Simulation summary

Compound  Symmetry  System  Functional  Remark  Result
Y₂C₃N₆  C2/m, #12  -  PET-OMAD-S (machine-learned potential)  -  Voigt–Reuss–Hill shear modulus 45.05 GPa; E_Hill 118.2 GPa; polycrystalline Poisson's ratio ν (Hill average) 0.312; polycrystalline P-wave velocity 6.773 km/s; aggregate shear-wave velocity V_S 3.538 km/s; Debye temperature from elastic wave velocities 507.8 K
Fr₂PIBr₄  I4mm, #107  -  HSE06  -  formation energy -1.11 eV atom⁻¹
MnFeF₆  R3̄, #148  -  r²SCAN  not the ground state  formation energy -2.67 eV atom⁻¹
Sc₂Ir₃Ga  R3̄m, #166  constrained to the Y₂Ir₃Ga lattice  HISS  -  calculated band gap 0.00 eV
NbRu₂RhAl₂  P4mm, #99  -  PET-OMat-S (machine-learned potential)  -  C44 90.62 GPa; polycrystalline Poisson's ratio ν (Hill average) 0.313; polycrystalline P-wave velocity 5.995 km/s; aggregate shear-wave velocity V_S 3.126 km/s; Debye temperature from elastic wave velocities 426.9 K
BaVF₆  R3̄m, #166  -  PBEsol+U+SOC  -  net magnetization 0.12 μ_B/atom
ordered Ti₀.₅Zr₀.₅S₂  Cm, #8  -  PBEsol+DMFT  -  largest lasting magnetic moment of any d shell in the paramagnetic regime 0.047 μ_B; maximum instantaneous local moment of a d shell 1.416 μ_B
CdAs2  I4122  -2.25% uniaxial strain along [110]  LDA  without LO-TO splitting  highest Γ-point phonon frequency 259 cm^-1
laitakarite (Bi₄Se₃)  -  under biaxial strain of +2% in the (0001) plane  GFN1-xTB (tight binding)  without LO-TO splitting  highest Γ-point phonon frequency 185 cm^-1
C15 NbCo₂  -  uniaxially strained by +3% along [111], zero transverse strain  HSE06  -  lowest zone-center optical phonon frequency (negative if imaginary) -106.4 cm^-1
Ti₃CN₂  I4/mmm, #139  -  r²SCAN  -  volume 9.7 Å³ per atom
Ga₄NAs₃  Pmm2, #25  -  PBEsol  without LO-TO splitting  highest Γ-point phonon frequency 533 cm^-1
Hf₂NbV₅S₁₂  P1, #1  under biaxial strain of +2.4% in the (001) plane  r²SCAN+rVV10  -  calculated band gap 0.67 eV
Cd5Sn3Se8  R-3m  +1.5% biaxial strain in the (0001) plane  PBEsol  -  lowest zone-center optical phonon frequency (negative if imaginary) 39.52 cm^-1
ordered Hg₀.₂₅Cd₀.₇₅S₀.₅Te₀.₅  P3m1, #156  -  SG4  -  formation energy -0.33 eV atom⁻¹
Ru3Si  P4/mmm  -  r²SCAN  -  formation energy -0.26 eV atom⁻¹